DFT results

When As1 Au1 Se4 [P-1, No. 2] is calculated with r2SCAN+D3(BJ) (remark: doubtful), the average electron effective mass is 0.56 mₑ.
When H1 In1 Rb1 Sb1 [P3m1, No. 156] is calculated with HLE17, the average electron effective mass is 0.09 mₑ.
We ran optB88-vdW on Br1 H1 N2 Sr4 [R-3m, No. 166] and found that its average electron effective mass is 0.84 mₑ.
When ScC3O6H3 [R3m, No. 160] is calculated with GGA-PBEsol, the average electron effective mass is 1.16 mₑ.
We ran GGA-PBEsol on AgAl3P2Te2 [P-4m2] and found that its average electron effective mass is 0.40 mₑ.
When As2 Ba1 Na2 Sr1 [P-4m2, No. 115] is calculated with HSE, the average electron effective mass is 0.20 mₑ.
When MgTa2O6 (magnesium ditantalate) [C2/m, No. 12] is calculated with HSE (remark: doubtful), the average electron effective mass is 1.47 mₑ.
When Br6 Cs1 Sb1 Sn1 [P312, No. 149] is calculated with PBEsol+D3(BJ), the average electron effective mass is 0.65 mₑ.
We ran r²SCAN on H1 La1 Se1 Te1 [Pm, No. 6] and found that its average electron effective mass is 1.17 mₑ.
We ran r2SCAN+rVV10 on CaMg3H4N4 [P2] and found that its average electron effective mass is 0.32 mₑ.
We ran r²SCAN on Al1 Be1 In1 S2 Se2 [C2, No. 5] and found that its average electron effective mass is 0.25 mₑ.
We ran HSE on Ir1 Na1 Te2 [P-3m1, No. 164] and found that its average electron effective mass is 0.26 mₑ.
When B2 N1 P1 [P3m1, No. 156] is calculated with HSEsol, the average electron effective mass is 0.38 mₑ.
We ran vdW-DF-C09 on BaInGeH [P3m1] and found that its average electron effective mass is 0.11 mₑ.
When Sn4AsI3Br2 [C2/m] is calculated with r²SCAN, the average electron effective mass is 0.17 mₑ.
We ran SCAN on MgCd3SeTe3 [Pmm2] and found that its average electron effective mass is 0.11 mₑ.
When Cs2 Cu2 S1 Se1 [Amm2, No. 38] is calculated with r2SCAN+D3(BJ)-ATM, the average electron effective mass is 0.37 mₑ.
We ran r²SCAN on Ag1 F4 H2 K1 [I422, No. 97] and found that its average electron effective mass is 0.56 mₑ.
We ran HSE on Be1 Ge2 N4 Zn1 [I-4, No. 82] and found that its average electron effective mass is 0.27 mₑ.
We ran BLYP on K3 O9 P1 Ta2 [P-3m1, No. 164] and found that its average electron effective mass is 0.57 mₑ.
When Cs2 Li2 O4 Th1 [C2/m, No. 12] is calculated with HLE16 (remark: doubtful), the average electron effective mass is 6.74 mₑ.
When C1 Ga1 Li1 [F-43m, No. 216] is calculated with GGA-PBEsol, the average electron effective mass is 0.30 mₑ.
We ran mBJ on O2 Rb2 Zn1 [I4/mmm, No. 139] and found that its average electron effective mass is 0.75 mₑ.
When As1 Ba3 Br3 P2 Sr3 [Cm, No. 8] is calculated with GAM (remark: doubtful), the average electron effective mass is 0.50 mₑ.